When heavily doped InGaZnO$_4$ (R3m) in which 1.4×10²¹ manganese atoms per cm³ replace 11.1% of the indium atoms (crystal with Ga and Zn in separate layers, periodic array of neutral dopants, at the undoped r2SCAN lattice, no spin-orbit coupling) is calculated with TASK on r2SCAN geometries (remark: not checked against measurements), the calculated mean energy of the second-lowest majority-spin Mn d level in the gap (above the valence band edge) is 1.79 eV, the calculated bottom of the second-lowest majority-spin Mn d level in the gap (above the valence band edge) is 1.78 eV, the calculated top of the second-lowest majority-spin Mn d level in the gap (above the valence band edge) is 1.82 eV, the filling of the second-lowest majority-spin Mn d level in the gap is 0.0 % and the share on Mn of the second-lowest majority-spin Mn d level in the gap is 57 %.